Relaxed structures from a DFT study of these cases:
- P on Si's site with added H near the interface of SiO2 on Si(001)
- P on Si's site near the interface of SiO2 on Si(001)

They can include metastable forms and reference structures, such as a clean host or a free molecule. Learned potentials proposed many of the starting structures, and made any amorphous part.

A periodic cell (H7O86PSi165, charge +2), relaxed in r2SCAN:
259
Lattice="12.1738 0 0 0 12.1738 0 -0.3008 0.1299 29.8115" pbc="T T T"
O 0.982 8.324 0.004
O 5.984 6.069 0.105
Si 9.372 11.247 0.108
O 3.817 1.382 0.221
Si 2.474 8.951 0.405
Si 2.265 0.922 0.536
O 10.424 10.081 0.478
Si 4.495 5.552 0.638
Si 11.744 7.675 0.633
Si 7.125 10.564 0.623
Si 5.295 1.914 0.704
Si 11.916 3.906 0.729
Si 7.47 6.621 0.671
Si 9.569 3.279 0.888
O 9.891 0.295 1.021
Si 2.328 10.981 1.681
Si 3.529 7.339 1.825
Si 6.12 0.071 1.925
Si 1.12 2.431 1.948
Si 7.21 8.59 1.931
Si 10.916 9.427 1.921
Si 8.422 4.963 2.03
Si 12.113 5.864 1.983
Si 4.829 3.734 2.07
Si 9.668 1.391 2.217
Si 4.179 11.555 3.145
Si 5.333 8.007 3.241
Si 0.521 10.414 3.163
Si 2.925 3.137 3.313
Si 1.775 6.636 3.258
Si 9.047 9.088 3.328
Si 7.81 0.683 3.432
Si 11.588 1.779 3.449
Si 6.652 4.281 3.407
Si 10.255 5.55 3.383
Si 1.13 8.544 4.539
Si 3.55 1.215 4.558
Si 5.999 6.176 4.639
Si 4.755 9.8 4.629
Si 10.88 3.674 4.691
Si 2.37 4.912 4.722
Si 8.447 10.956 4.666
Si -0.045 12.104 4.722
Si 7.208 2.477 4.785
Si 9.655 7.337 4.756
Si 1.784 0.603 6.013
Si 5.335 1.828 6.017
Si 0.524 4.3 6.043
Si 4.208 5.524 6.036
Si 11.525 7.966 6.013
Si 2.933 9.15 5.97
Si 6.6 10.362 6.007
Si 10.263 11.551 6.045
Si 9.068 3.067 6.075
Si 7.805 6.731 6.058
Si 9.668 1.223 7.395
Si 1.145 2.447 7.364
Si 4.779 3.67 7.378
Si 8.429 4.895 7.409
Si -0.074 6.129 7.384
Si 3.571 7.347 7.376
Si 7.207 8.554 7.409
Si 10.878 9.748 7.414
Si 2.358 10.959 7.377
Si 5.989 12.186 7.374
Si 7.822 0.63 8.732
Si 11.495 1.847 8.738
Si 2.959 3.068 8.733
Si 10.269 5.516 8.742
Si 1.751 6.72 8.738
Si 4.177 11.558 8.74
Si 6.601 4.263 8.756
Si 5.392 7.931 8.768
Si 9.044 9.14 8.773
Si 0.528 10.387 8.751
Si -0.078 0.045 10.114
Si 3.574 1.233 10.079
Si 7.227 2.449 10.114
Si 10.894 3.684 10.095
Si 2.369 4.892 10.098
Si 5.987 6.081 10.133
Si 9.633 7.293 10.133
Si 1.119 8.54 10.083
Si 4.782 9.754 10.119
Si 8.433 10.993 10.102
Si 11.473 7.926 11.449
Si 2.937 9.125 11.439
Si 1.763 0.632 11.459
Si 5.389 1.831 11.453
Si 9.063 3.091 11.458
Si 0.564 4.267 11.459
Si 4.159 5.489 11.511
Si 7.813 6.674 11.514
Si 6.609 10.388 11.462
Si 10.259 11.616 11.461
Si 9.677 1.298 12.826
Si 4.788 3.635 12.842
Si -0.026 6.096 12.796
Si 7.176 8.542 12.793
Si 10.822 9.754 12.775
Si 2.332 10.945 12.769
Si 5.993 12.21 12.838
Si 1.222 2.469 12.851
Si 8.433 4.836 12.917
Si 3.524 7.334 12.851
Si 8.974 9.192 14.126
Si 0.495 10.305 14.086
Si 4.136 11.53 14.138
Si 7.845 0.709 14.175
Si 11.567 1.817 14.172
Si 10.337 5.558 14.168
Si 5.349 7.991 14.164
Si 3.045 2.979 14.297
Si 6.548 4.244 14.27
Si 1.719 6.704 14.26
Si 11.169 3.749 15.461
Si 5.934 6.176 15.484
Si 9.688 7.4 15.464
Si 8.362 11.04 15.481
Si -0.108 12.101 15.454
Si 3.565 1.069 15.634
Si 2.576 4.906 15.597
Si 1.043 8.546 15.575
Si 4.755 9.772 15.579
Si 7.002 2.347 15.694
H 10.009 3.344 16.452
Si 7.88 6.629 16.664
Si 1.766 0.078 16.825
Si 6.423 10.91 16.81
Si 10.27 11.401 16.773
P 0.794 4.335 16.896
Si 11.243 8.44 16.893
Si 2.817 9.344 16.854
Si 5.485 1.006 17.028
Si 8.432 3.505 17.125
Si 4.325 5.574 17.08
O 8.178 5.08 17.178
O 10.738 9.924 17.319
O 2.311 10.81 17.373
O 0.485 5.706 17.586
H 4.817 4.325 17.736
H 10.041 0.126 17.936
O 7.816 7.655 17.92
O 1.049 3.358 18.093
O 1.247 0.788 18.201
O 3.039 8.394 18.184
O 6.867 10.179 18.22
O 11.359 7.734 18.364
O 8.927 3.082 18.592
Si 4.133 7.309 18.709
O 10.388 5.29 18.775
Si 11.681 6.241 18.825
Si 7.013 8.696 18.863
Si 1.596 2.097 19.046
O 5.519 8.093 18.993
Si 4.598 1.364 19.232
O 3.194 2.244 19.215
Si 9.604 4.161 19.642
O 4.279 12.05 19.81
O 5.632 2.157 20.187
O 0.305 6.169 20.19
O 3.697 6.711 20.169
O 7.836 8.809 20.235
O 0.765 2.071 20.415
O 10.711 3.396 20.468
O 8.461 4.859 20.495
H 2.108 11.033 20.629
O 6.058 5.753 20.825
H 2.381 7.854 21.027
O 10.606 0.871 21.13
O 8.015 1.468 21.059
O 8.732 11.142 21.12
Si 3.441 11.416 21.087
Si 11.517 2.212 21.195
Si 4.694 6.376 21.441
Si 6.575 2.043 21.51
Si 7.272 4.995 21.576
Si 0.487 6.896 21.645
O 1.618 8.039 21.585
Si 8.126 9.707 21.561
Si 9.12 0.436 21.652
O 4.207 10.137 21.702
O 11.272 7.598 22.045
O 6.79 3.539 22.083
O 3.348 0.403 22.209
O 5.043 7.739 22.209
O 6.719 9.849 22.324
O 3.993 5.266 22.364
O 9.196 9.036 22.54
O 5.874 1.099 22.627
O 0.816 5.675 22.642
Si 5.232 9.294 22.617
O 11.763 2.696 22.706
O 7.732 5.883 22.841
Si 4.353 1.161 23.223
O 3.926 2.711 23.171
O 9.938 4.594 23.196
Si 10.392 8.228 23.24
O 9.034 0.538 23.26
Si 3.874 4.245 23.623
Si 10.976 3.538 23.855
Si 8.942 5.667 23.904
O 9.739 7.046 24.14
Si 1.077 5.314 24.194
O 11.318 9.138 24.209
O 4.985 9.453 24.212
O 2.444 4.485 24.317
O 11.314 0.262 24.443
Si 9.855 0.938 24.592
O 4.266 0.464 24.683
O 10.082 2.531 24.737
O -0.115 4.352 24.732
O 5.05 4.524 24.702
O 1.717 12.01 24.95
O 1.151 6.681 25.028
O 4.816 7.065 25.13
O 8.4 5.098 25.298
Si 5.447 8.516 25.463
O 7.074 8.497 25.592
Si 0.237 12.173 25.592
Si 11.196 9.386 25.823
Si 3.101 12.284 25.762
O 9.076 0.442 25.89
Si 4.955 5.641 25.878
O 9.6 9.437 26.065
O -0.232 10.764 26.275
Si 1.128 7.387 26.484
O 2.276 8.527 26.504
O 0.327 1.331 26.552
O 11.875 8.149 26.635
Si 8.091 9.265 26.606
O 2.923 1.403 26.73
O 3.324 11.009 26.722
Si 7.748 5.071 26.771
O 3.679 5.277 26.776
O 6.291 5.767 26.764
O 7.468 10.748 26.81
O 4.834 8.978 26.892
O 7.436 3.551 27.195
Si 8.287 12.092 27.18
Si 3.336 9.486 27.259
Si 1.567 1.937 27.452
O 1.757 3.558 27.609
O 1.382 6.214 27.592
O 7.273 1.028 27.75
Si 2.477 5.016 27.816
O 8.741 5.858 27.784
O 8.198 8.465 28.005
Si 7.282 2.504 28.406
O 9.334 11.73 28.358
Si 8.752 7.152 28.793
O 3.029 9.393 28.848
O 1.275 1.217 28.878
H -0.152 4.274 29.133
H 6.033 10.475 29.195
O 5.894 2.597 29.25
O 8.564 2.783 29.346
O 3.159 5.158 29.282
O 10.281 7.417 29.326

A periodic cell (H7O86PSi165, charge +1, net moment 1 μB), relaxed in r2SCAN:
259
Lattice="12.1738 0 0 0 12.1738 0 -0.3008 0.1299 29.8115" pbc="T T T"
O 0.985 8.323 0.005
O 5.986 6.07 0.104
Si 9.376 11.247 0.109
O 3.821 1.381 0.221
Si 2.478 8.95 0.407
Si 2.269 0.921 0.541
O 10.431 10.085 0.482
Si 4.497 5.553 0.639
Si 11.747 7.674 0.637
Si 7.128 10.564 0.626
Si 5.299 1.912 0.708
Si 11.921 3.905 0.734
Si 7.472 6.622 0.675
Si 9.573 3.281 0.893
O 9.891 0.301 1.014
Si 2.333 10.979 1.685
Si 3.532 7.338 1.828
Si 6.124 0.071 1.93
Si 7.213 8.591 1.936
Si 10.921 9.427 1.926
Si 1.126 2.43 1.953
Si 8.426 4.964 2.033
Si 12.116 5.864 1.988
Si 4.832 3.734 2.071
Si 9.672 1.391 2.219
Si 5.337 8.007 3.246
Si 0.526 10.412 3.169
Si 4.184 11.554 3.151
Si 2.93 3.137 3.317
Si 1.778 6.636 3.264
Si 9.052 9.087 3.332
Si 7.816 0.683 3.436
Si 6.655 4.282 3.41
Si 10.259 5.55 3.388
Si 11.591 1.777 3.452
Si 1.135 8.543 4.547
Si 3.557 1.216 4.564
Si 6.004 6.176 4.645
Si 4.76 9.799 4.636
Si 10.885 3.673 4.695
Si 2.375 4.912 4.728
Si 8.454 10.955 4.669
Si -0.04 12.104 4.726
Si 7.214 2.478 4.788
Si 9.66 7.337 4.762
Si 1.79 0.604 6.018
Si 5.343 1.828 6.023
Si 0.529 4.298 6.049
Si 4.214 5.524 6.043
Si 11.528 7.965 6.021
Si 2.939 9.149 5.979
Si 6.608 10.361 6.012
Si 9.073 3.067 6.08
Si 7.81 6.731 6.066
Si 10.267 11.55 6.05
Si 9.675 1.223 7.401
Si 1.149 2.445 7.371
Si 4.787 3.67 7.385
Si 8.434 4.895 7.417
Si -0.071 6.127 7.391
Si 3.578 7.346 7.386
Si 7.214 8.555 7.417
Si 10.882 9.748 7.421
Si 2.364 10.962 7.382
Si 6.001 12.186 7.376
Si 7.83 0.632 8.741
Si 11.499 1.847 8.748
Si 2.966 3.067 8.738
Si 1.755 6.719 8.743
Si 4.189 11.556 8.739
Si 6.609 4.262 8.767
Si 10.273 5.513 8.752
Si 5.401 7.929 8.779
Si 9.049 9.14 8.786
Si 0.531 10.394 8.755
Si -0.076 0.044 10.127
Si 3.587 1.228 10.076
Si 7.237 2.449 10.127
Si 10.898 3.682 10.109
Si 2.371 4.889 10.104
Si 5.998 6.08 10.146
Si 9.639 7.291 10.144
Si 1.123 8.547 10.079
Si 4.792 9.757 10.126
Si 8.443 10.998 10.114
Si 11.484 7.93 11.45
Si 2.94 9.126 11.435
Si 1.777 0.634 11.453
Si 5.395 1.83 11.459
Si 9.07 3.088 11.479
Si 0.569 4.264 11.469
Si 4.162 5.486 11.513
Si 7.825 6.663 11.534
Si 6.617 10.395 11.472
Si 10.26 11.624 11.487
Si 4.791 3.633 12.845
Si -0.017 6.103 12.795
Si 3.524 7.337 12.845
Si 7.186 8.544 12.795
Si 10.818 9.748 12.785
Si 2.329 10.943 12.764
Si 9.681 1.303 12.866
Si 1.222 2.456 12.852
Si 8.454 4.83 12.948
Si 6.003 12.216 12.854
Si 5.35 7.995 14.149
Si 8.975 9.179 14.149
Si 0.495 10.302 14.089
Si 4.13 11.53 14.133
Si 7.829 0.742 14.217
Si 11.585 1.836 14.19
Si 10.385 5.537 14.182
Si 3.039 2.986 14.295
Si 6.546 4.23 14.277
Si 1.733 6.694 14.261
Si -0.13 12.095 15.45
Si 11.28 3.768 15.461
Si 5.956 6.189 15.458
Si 9.693 7.366 15.474
Si 8.345 11.042 15.487
Si 3.522 1.059 15.622
Si 2.601 4.912 15.613
Si 1.042 8.536 15.568
Si 4.748 9.768 15.568
Si 6.943 2.359 15.754
H 9.76 3.447 16.33
Si 7.872 6.617 16.679
P 0.814 4.337 16.847
Si 2.811 9.339 16.845
Si 6.397 10.921 16.807
Si 10.257 11.39 16.775
Si 1.737 12.239 16.817
Si 11.241 8.428 16.887
Si 5.427 0.995 17.008
Si 8.412 3.527 17.117
Si 4.367 5.589 17.061
O 8.048 5.1 17.29
O 10.733 9.911 17.314
O 2.303 10.804 17.367
O 0.479 5.699 17.559
H 4.867 4.35 17.729
H 10.036 0.107 17.945
O 7.798 7.719 17.874
O 1.078 3.353 18.049
O 1.243 0.776 18.204
O 3.047 8.394 18.177
O 6.825 10.214 18.239
O 11.367 7.725 18.362
O 8.871 3.084 18.612
Si 4.145 7.308 18.694
O 10.368 5.286 18.754
Si 11.673 6.218 18.793
Si 7 8.723 18.851
Si 1.588 2.106 19.019
O 5.518 8.103 19.021
Si 4.582 1.353 19.216
O 3.183 2.238 19.226
Si 9.574 4.161 19.618
O 4.266 12.043 19.817
O 5.623 2.14 20.176
O 0.285 6.139 20.173
O 3.695 6.708 20.156
O 7.842 8.821 20.218
O 0.748 2.094 20.388
O 10.68 3.409 20.47
O 8.475 4.892 20.513
H 2.095 11.027 20.646
O 6.058 5.762 20.825
H 2.364 7.831 20.978
O 10.604 0.877 21.126
O 8.009 1.463 21.062
O 8.737 11.142 21.126
Si 3.43 11.415 21.09
Si 11.505 2.229 21.17
Si 4.688 6.379 21.427
Si 6.567 2.042 21.494
O 1.608 8.021 21.546
Si 8.127 9.705 21.549
Si 9.121 0.441 21.647
Si 7.271 5 21.57
Si 0.477 6.878 21.613
O 4.2 10.141 21.713
O 11.271 7.586 22.037
O 6.781 3.54 22.064
O 3.338 0.399 22.219
O 5.028 7.737 22.212
O 6.719 9.839 22.317
O 3.991 5.265 22.355
O 9.193 9.028 22.531
O 5.87 1.104 22.623
O 0.817 5.671 22.629
Si 5.23 9.291 22.612
O 11.761 2.7 22.69
O 7.714 5.872 22.857
Si 4.35 1.162 23.219
O 3.918 2.711 23.175
O 9.935 4.594 23.195
Si 10.39 8.219 23.227
O 9.039 0.539 23.259
Si 3.875 4.248 23.613
Si 10.98 3.539 23.841
Si 8.938 5.663 23.902
O 9.735 7.043 24.135
Si 1.079 5.316 24.178
O 11.314 9.131 24.2
O 4.992 9.453 24.211
O 2.449 4.494 24.315
O 11.32 0.261 24.44
Si 9.862 0.94 24.586
O 4.271 0.467 24.684
O 10.094 2.532 24.733
O -0.111 4.353 24.721
O 5.052 4.525 24.693
O 1.722 12.008 24.949
O 1.152 6.683 25.016
O 4.816 7.064 25.132
O 8.411 5.096 25.305
Si 5.449 8.515 25.461
O 7.076 8.494 25.596
Si 0.242 12.169 25.588
Si 11.198 9.38 25.812
Si 3.107 12.283 25.759
O 9.088 0.444 25.89
Si 4.958 5.637 25.872
O 9.604 9.432 26.064
O -0.227 10.757 26.267
Si 1.132 7.383 26.474
O 2.28 8.524 26.501
O 0.331 1.323 26.555
O 11.878 8.145 26.627
Si 8.095 9.264 26.605
O 2.927 1.399 26.732
O 3.327 11.007 26.721
Si 7.752 5.071 26.773
O 3.686 5.268 26.775
O 6.294 5.764 26.759
O 7.475 10.749 26.805
O 4.837 8.978 26.891
O 7.439 3.551 27.2
Si 8.296 12.092 27.177
Si 3.339 9.484 27.258
Si 1.571 1.931 27.454
O 1.761 3.553 27.61
O 1.387 6.209 27.581
O 7.283 1.028 27.749
Si 2.482 5.012 27.812
O 8.74 5.859 27.79
O 8.202 8.468 28.006
Si 7.289 2.502 28.409
O 9.34 11.724 28.357
Si 8.753 7.154 28.798
O 3.029 9.391 28.846
O 1.28 1.214 28.881
H -0.148 4.272 29.138
H 6.039 10.477 29.196
O 5.899 2.591 29.252
O 8.57 2.785 29.348
O 3.161 5.16 29.279
O 10.284 7.419 29.328

A periodic cell (H7O86PSi165), relaxed in r2SCAN:
259
Lattice="12.1738 0 0 0 12.1738 0 -0.3008 0.1299 29.8115" pbc="T T T"
O 5.971 6.081 0.096
Si 9.342 11.249 0.129
O 3.802 1.399 0.21
Si 2.456 8.955 0.403
Si 2.255 0.926 0.543
O 10.391 10.075 0.477
Si 4.486 5.559 0.635
Si 11.724 7.682 0.629
Si 7.096 10.574 0.63
Si 5.285 1.93 0.687
Si 11.892 3.914 0.723
Si 7.458 6.623 0.67
Si 9.548 3.282 0.89
O 9.874 0.29 1.042
Si 2.309 10.987 1.68
Si 3.505 7.343 1.819
Si 6.097 0.09 1.922
Si 1.099 2.441 1.942
Si 7.188 8.595 1.929
Si 10.892 9.431 1.924
Si 8.399 4.966 2.031
Si 12.086 5.872 1.978
Si 4.812 3.743 2.063
Si 9.646 1.402 2.226
Si 4.154 11.573 3.144
Si 5.307 8.018 3.235
Si 0.491 10.433 3.156
Si 2.901 3.154 3.305
Si 1.745 6.652 3.253
Si 9.019 9.105 3.331
Si 7.782 0.704 3.435
Si 6.625 4.294 3.408
Si 10.228 5.567 3.382
Si 11.564 1.802 3.45
Si 1.093 8.564 4.53
Si 3.517 1.234 4.555
Si 5.965 6.188 4.637
Si 4.725 9.814 4.622
Si 10.85 3.695 4.694
Si 2.337 4.928 4.715
Si 8.415 10.975 4.668
Si 12.098 12.124 4.719
Si 7.176 2.494 4.791
Si 9.622 7.353 4.758
Si 1.749 0.629 6.013
Si 5.296 1.849 6.018
Si 0.491 4.325 6.046
Si 4.168 5.545 6.032
Si 11.492 7.989 6.012
Si 2.892 9.176 5.959
Si 6.562 10.383 6.006
Si 10.231 11.578 6.045
Si 9.034 3.091 6.079
Si 7.767 6.747 6.055
Si 5.943 0.033 7.375
Si 9.632 1.248 7.4
Si 1.106 2.472 7.366
Si 4.735 3.692 7.375
Si 8.391 4.92 7.415
Si 12.061 6.155 7.388
Si 3.516 7.373 7.36
Si 7.163 8.571 7.399
Si 10.844 9.774 7.411
Si 2.321 10.984 7.373
Si 7.776 0.656 8.726
Si 11.457 1.881 8.745
Si 2.915 3.1 8.739
Si 1.711 6.747 8.745
Si 5.326 7.969 8.743
Si 4.125 11.594 8.749
Si 6.551 4.292 8.75
Si 10.23 5.546 8.751
Si 9.002 9.158 8.755
Si 0.494 10.418 8.752
Si 12.056 0.074 10.115
Si 3.513 1.269 10.095
Si 7.177 2.477 10.106
Si 10.855 3.718 10.109
Si 2.318 4.917 10.113
Si 5.91 6.127 10.096
Si 9.589 7.332 10.134
Si 1.08 8.572 10.086
Si 4.728 9.783 10.117
Si 8.386 11.004 10.078
Si 9.006 3.123 11.447
Si 6.559 10.42 11.447
Si 10.203 11.634 11.429
Si 1.696 0.696 11.49
Si 5.337 1.872 11.454
Si 0.521 4.302 11.489
Si 4.114 5.523 11.513
Si 7.722 6.721 11.459
Si 11.442 7.953 11.456
Si 2.892 9.155 11.455
Si 5.96 0.07 12.823
Si 9.629 1.303 12.784
Si 8.344 4.91 12.843
Si -0.094 6.132 12.822
Si 7.118 8.577 12.777
Si 10.79 9.794 12.763
Si 2.285 10.994 12.771
Si 1.109 2.501 12.923
Si 4.744 3.675 12.855
Si 3.469 7.355 12.872
Si 7.797 0.772 14.148
Si 10.224 5.536 14.092
Si 8.938 9.212 14.095
Si 0.448 10.388 14.099
Si 4.106 11.573 14.126
Si 11.38 1.943 14.208
Si 5.306 8.013 14.179
Si 2.995 3.034 14.308
Si 6.532 4.247 14.266
Si 1.671 6.728 14.3
Si 9.667 7.406 15.389
Si 8.354 11.081 15.408
Si 10.745 3.789 15.501
Si 5.967 6.2 15.478
Si 12.008 12.208 15.452
Si 3.575 1.122 15.624
Si 2.542 4.942 15.641
Si 1.04 8.624 15.57
Si 4.716 9.822 15.581
Si 7.111 2.409 15.742
Si 7.925 6.605 16.659
Si 6.442 10.929 16.748
Si 1.735 0.232 16.801
Si 8.839 3.585 16.829
Si 11.226 8.43 16.819
Si 10.241 11.396 16.752
H 0.032 3.474 16.917
Si 2.77 9.479 16.897
Si 5.537 1.024 16.978
Si 4.331 5.66 17.048
O 8.245 5.088 17.178
O 10.683 9.898 17.272
P 1.205 4.213 17.364
O 2.244 10.955 17.417
H 4.788 4.443 17.787
O 0.636 5.622 17.751
O 7.822 7.634 17.923
H 9.975 12.242 17.946
O 1.277 1.15 18.087
O 6.931 10.191 18.149
O 3.033 8.522 18.227
O 11.413 7.707 18.273
O 9.208 3.07 18.356
O 1.803 3.673 18.743
Si 4.129 7.397 18.683
Si 7.035 8.718 18.812
O 10.47 5.352 18.939
Si 11.773 6.268 18.855
O 5.522 8.172 18.981
Si 4.847 1.141 19.263
Si 1.836 2.094 19.263
O 3.382 1.82 19.535
Si 9.708 4.056 19.541
O 4.702 11.805 19.89
O 5.863 2.014 20.172
O 0.425 6.358 20.21
O 3.748 6.766 20.159
O 7.845 8.835 20.203
O 10.818 3.268 20.386
O 8.493 4.61 20.431
H 2.315 11.094 20.459
O 0.891 1.917 20.552
O 6.121 5.71 20.735
Si 3.638 11.311 21.044
O 8.716 11.159 21.113
O 10.71 0.774 21.222
O 8.191 1.545 21.187
Si 11.598 2.137 21.208
H 2.434 7.996 21.2
Si 4.763 6.331 21.373
Si 7.33 4.933 21.483
Si 8.118 9.715 21.531
Si 6.696 2.028 21.554
Si 9.203 0.399 21.703
Si 0.535 6.96 21.7
O 4.158 9.934 21.709
O 1.707 8.057 21.828
O 6.771 3.545 22.105
O 11.305 7.662 22.061
O 3.538 0.268 22.2
O 5.163 7.622 22.25
O 4.052 5.192 22.271
O 6.709 9.84 22.304
O 9.186 9.055 22.529
Si 5.263 9.194 22.615
O 5.997 1.099 22.695
O 11.794 2.688 22.711
O 0.763 5.676 22.654
O 7.818 5.867 22.716
O 3.954 2.646 23.14
Si 4.452 1.114 23.221
O 9.989 4.593 23.21
Si 10.382 8.254 23.232
O 9.08 0.412 23.316
Si 3.909 4.198 23.544
Si 11.009 3.519 23.854
Si 8.959 5.668 23.85
O 9.734 7.056 24.119
O 2.473 4.459 24.226
Si 1.099 5.283 24.177
O 11.291 9.165 24.221
O 5.017 9.401 24.209
O 11.362 0.249 24.457
Si 9.896 0.907 24.61
O 4.315 0.46 24.705
O 10.095 2.508 24.716
O 5.054 4.499 24.656
O -0.074 4.311 24.75
O 1.2 6.638 25.035
O 1.757 11.99 24.964
O 4.811 7.037 25.137
O 8.36 5.122 25.24
Si 5.458 8.48 25.472
O 7.086 8.469 25.616
Si 0.277 12.151 25.603
Si 4.94 5.595 25.845
Si 11.204 9.379 25.835
Si 3.143 12.278 25.77
O 9.136 0.443 25.932
O 9.614 9.422 26.115
O -0.203 10.746 26.293
Si 1.15 7.369 26.474
O 2.287 8.521 26.497
O 0.353 1.313 26.554
O 11.892 8.124 26.613
Si 8.092 9.264 26.621
O 2.947 1.391 26.746
Si 7.744 5.076 26.729
O 3.66 5.221 26.734
O 3.362 11 26.731
O 6.263 5.719 26.753
O 7.474 10.755 26.786
O 4.843 8.951 26.898
O 7.477 3.55 27.173
Si 8.29 12.096 27.183
Si 3.349 9.474 27.261
Si 1.583 1.92 27.46
O 1.753 3.541 27.617
O 1.396 6.208 27.596
O 7.264 1.036 27.725
O 8.723 5.893 27.734
Si 2.481 4.998 27.806
O 8.17 8.49 28.035
Si 7.279 2.511 28.387
O 9.309 11.733 28.381
Si 8.734 7.157 28.786
O 3.02 9.386 28.845
O 1.272 1.2 28.879
H -0.183 4.287 29.125
O 5.882 2.607 29.22
H 6.019 10.496 29.19
O 8.548 2.778 29.345
O 3.176 5.151 29.26
O 10.267 7.422 29.31
O 0.659 8.465 29.808
